First-principles data

CaSc4Zn5 intermetallic (P4/mmm) | WC | density of states within about 0.2 eV of the Fermi level 0.838 states/eV per atom
Ag4CdGe2S7 (Cc), Sn atom occupying a S lattice site (site 7 of 7), 1 in 14 | PET-OMat-S (machine-learned potential) | substitution energy 1.72 eV
SrCa3Au6Ag2 intermetallic (F222) | GGA-PBEsol | density of states within about 0.4 eV of the Fermi level 0.343 states/eV per atom
Ti8CuNi2Pt intermetallic (I4/mmm) | AM05 | computed band gap 0.00 eV
Rh4Ni intermetallic (Immm), (001) slab, 19.7 Å film | WC | density of states within about 0.2 eV of the Fermi level 1.734 states/eV per atom
Te6AsP7 (Pm) | LDA (remark: doubtful: it includes the strain energy of another functional's geometry) | energy of mixing from Te3As4 and Te3P4 in the R-3m structure 4.396 meV/atom
BaY4In5 (P4/mmm), (110) surface, 5.3 Å film | r2SCAN+SOC (remark: doubtful) | density of states within about 0.2 eV of the Fermi level 0.703 states/eV per atom
RuNi2Al3 intermetallic (P-3m1), Si atom occupying an Al lattice site (next to 6 Ni and 2 Ru), 1 in 18 | r2SCAN+rVV10 | substitution energy 0.40 eV
Ag3InGa3 intermetallic (P6_3/mmc), (0001) slab, 4.7 Å film | r²SCAN | work function 4.39 eV
MgTi2O4 (Fd-3m), Mn substituting for Ti, 25% Mn | GGA-PBEsol | density of states within about 0.4 eV of the Fermi level 0.403 states/eV per atom | spin polarisation near the Fermi level -27.19 % | net spin moment of the cell 3.013 μB | largest spin moment on one atom 4.053 μB
InGaAsSb (P4mm), (110) slab, 16.1 Å film | HISS | computed band gap 0.00 eV
YRh2Zn2 intermetallic (P4/mbm) | r²SCAN | density of states within about 0.2 eV of the Fermi level 0.294 states/eV per atom
Ti3TaNb2GeSi2 (Amm2) | HSE | volume 15.8 Å³ per atom
Tl2Pb2Se3 (thallium lead selenide) (C2/m), (110) slab, 12.4 Å film | HISS | computed band gap 1.64 eV
SnPbSb2O4Cl2 (Amm2) | GGA-PBEsol | transverse speed of sound in a polycrystal 2.047 km/s | elastic Debye temperature 259.6 K
Cu2HfSe3 (copper hafnium selenide) (P2_1/m), 2D form, 1 layer | r2SCAN+D3(BJ)-ATM | energy of formation -0.75 eV per atom
Co2FeAl (Fm-3m), Ga substituting for Al, 1 in 8 | PBEsol+DMFT | largest lasting moment of a d shell in the paramagnet 2.571 μB | largest instantaneous moment of a d shell 2.781 μB
Hf4TaSe10 (hafnium tantalum selenide) (P-3m1), neutral missing Se atom (site 2 of 5), 45-atom cell, from the pure elements | rVV10 | defect formation energy 3.52 eV
Pt2Pd2Ni5 intermetallic (C2/m) | PBEsol+DMFT | largest lasting moment of a d shell in the paramagnet 0.451 μB | largest instantaneous moment of a d shell 1.060 μB | mass enhancement of the quasiparticles 2.075
BaSr2CaSe4 (barium strontium calcium selenide) (P2/m), neutral missing Se atom (next to 2 Ba, 1 Ca and 3 Sr), 32-atom cell, from the pure elements | GGA-PBEsol | defect formation energy 4.45 eV
TaW3S5Se3 (P3m1) | r2SCAN+D3(BJ) | lattice constant a 3.253 Å | lattice constant c 25.22 Å
Cu2CdSiS4 (Pmn2_1), Pd atom occupying a Cd lattice site, 1 in 4 | LDA (remark: doubtful: it includes the strain energy of another functional's geometry) | substitution energy 1.49 eV
Sc6Bi3TeS2 (C2/m) | GGA-PBEsol | longitudinal speed of sound in a polycrystal 4.435 km/s | transverse speed of sound in a polycrystal 2.482 km/s | elastic Debye temperature 291.3 K
NiTaO4 (nickel tantalum oxide) (I4_1md), (110) slab, 7.0 Å film | r2SCAN+rVV10 | ionization potential 7.71 eV